First-principles data

At the r²SCAN level, Pt5TlP (space group P4/mmm, tetragonal) shows a mean Bader charge (Pt) of -0.21 e, a mean Bader charge (Tl) of 0.72 e and a mean Bader charge (P) of 0.36 e.